First-principles data

Os2Mn [P2/m, monoclinic]
functional: DFT (r2SCAN)
net magnetization: 0.00 μ_B/atom

PtCu6Te6 [P-31m, trigonal]
functional: r²SCAN+rVV10
ρ: 7.95 g/cm³
formation energy with respect to competing phases: 109 meV/atom
cohesive energy: 3.58 eV per atom
N(EF): 0.42 per eV per atom

LiNaS3 [P-1, triclinic]
functional: DFT (r2SCAN)
net magnetization: 0.00 μ_B/atom

In2SrAs2 [P63/mmc, hexagonal]
functional: DFT (r2SCAN)
net magnetization: 0.00 μ_B/atom

ThGeS4 [P21/c]
functional: r²SCAN+rVV10
net magnetization: 0.00 μ_B/atom

TiTe [P-6m2]
functional: DFT-PBEsol
ΔHf: -0.71 eV per atom

zirconium diarsenide (ZrAs2) [Pnma, orthorhombic]
functional: DFT (r2SCAN)
bulk modulus B0: 117 GPa

PtPd3B2 [P21, monoclinic]
functional: DFT (r2SCAN)
ρ: 11.58 g/cm³
formation energy with respect to competing phases: -5 meV/atom
cohesive energy: 5.36 eV per atom
N(EF): 0.25 per eV per atom

Th3P4-type Th3As4
functional: DFT (LDA)
ΔHf: -1.36 eV per atom

AlAgP2S6 [C2, monoclinic]
functional: r²SCAN+rVV10
sliding barrier ΔE_slide: 1.25 meV/Å²

IrSn2O6 [Pmma, orthorhombic]
functional: DFT (r2SCAN)
remark: the magnetic order is undecided
largest site-resolved magnetic moment: 0.25 μ_B
volume magnetization μ0M: 0.00 T
magnitude of the spin polarisation P at the Fermi energy: 0.00 %
magnetic energy difference ΔE = E_other − EFM (lowest-energy other order): -2 meV per magnetic atom

layered perovskite SRO214, neutral oxygen vacancy defect
functional: DFT (r2SCAN)
M_tot(with vacancy) − M_tot(pristine): 0.85 μ_B

TaZr3Ca23RbO32 [Fmm2, orthorhombic]
functional: r²SCAN0
ρ: 3.76 g/cm³
formation energy with respect to competing phases: 33 meV/atom

BiAl4Mn5 [P4/nmm, tetragonal]
functional: DFT (r2SCAN)
remark: the magnetic order is undecided
largest site-resolved magnetic moment: 3.43 μ_B
volume magnetization μ0M: 0.00 T
magnitude of the spin polarisation P at the Fermi energy: 0.00 %
magnetic energy difference ΔE = E_other − EFM (lowest-energy other order): -43 meV per magnetic atom

(211) In2PdRh surface [Fm-3m, cubic]
functional: DFT (r2SCAN)
surface energy σ: 1.15 J m-2

ScCu14Al [Pmm2]
functional: DFT (r2SCAN)
ρ: 8.18 g/cm³
formation energy with respect to competing phases: 51 meV/atom
cohesive energy: 3.95 eV per atom
N(EF): 0.40 per eV per atom

(331) Ni4MnZr surface [F-43m, cubic]
functional: DFT (r2SCAN)
surface energy σ: 2.38 J m-2

NbAlMg2O6 [R3, rhombohedral]
functional: DFT (r2SCAN)
shear modulus μ: 94 GPa
Young's modulus E: 240 GPa

GaBa3N3 [P21/c, monoclinic]
functional: hybrid DFT (HSE06)
computed band-gap energy: 2.38 eV

(101) CuRb2AsSe4 surface [I-4, tetragonal]
functional: DFT (r2SCAN)
surface energy σ: 0.24 J m-2

(001) Mo4V2Ti10N15 surface [I4/mmm, tetragonal], slab: large
functional: DFT (r2SCAN)
E_ads(H) from r2SCAN: -0.50 eV
E_ads(N) from r2SCAN: -1.31 eV
r2SCAN-calculated ΔΔE_ads(H − N): 0.81 eV

CuAl3O6 [C2], (100) surface
functional: r²SCAN+U
surface energy σ: 1.70 J m-2

Li8HfO6 [R-3]
functional: DFT (r2SCAN)
ρ: 4.17 g/cm³
formation energy with respect to competing phases: -1 meV/atom
cohesive energy: 4.80 eV per atom

La3Mg3Ni2Ag [P-62m], (11-20) surface, no spin
functional: DFT-PBEsol
surface energy σ: 0.93 J m-2

Al2Sc3Li [Fd-3m, cubic]
functional: DFT (r2SCAN)
ΔHf: -0.28 eV per atom

TiPtCl6 [I4122, tetragonal]
functional: r²SCAN+U
V/N: 35.6 A^3/atom

PtFe2 [I4/mmm, tetragonal]
functional: DFT (r2SCAN)
largest site-resolved magnetic moment: 3.06 μ_B
volume magnetization μ0M: 1.89 T
magnitude of the spin polarisation P at the Fermi energy: 73 %
magnetic energy difference ΔE = E_other − EFM (lowest-energy other order): 14.4 meV per magnetic atom

Sr3Sc2O6 [I4/mmm], (101) surface, slab: large
functional: the study of adsorption in HSE06 (starting from r²SCAN's structures)
ΔE_ads(CO) at the HSE06 level: -0.80 eV

(001) InRh2La2 surface [P4/mbm, tetragonal]
functional: RPBE
remark: on (001), next to In, La and Rh, at a higher saddle than the lowest, with the bond at 2.04 Å
RPBE transition-state energy for N2 dissociation: 1.6 eV

Pt2Mo-type Ni2V [Immm, orthorhombic], ion: Ni, by: vacancy, directions: 1
functional: a search for hops corrected in HSE06 (with a learned potential, which alone relaxed some or all structures)
Ni vacancy migration barrier along the lowest-energy path (HSE06): 1.11 eV

WLa2O6 [P212121, orthorhombic]
functional: r²SCAN+U
computed band-gap energy: 3.84 eV

(001) GaCsSi3P4 surface [P21/m, monoclinic], atoms: as cut
functional: band alignment in G0W0 (on r²SCAN's bands)
G0W0 ionization potential: 1.90 eV
depth of the G0W0 quasiparticle conduction band edge below the vacuum level: -0.52 eV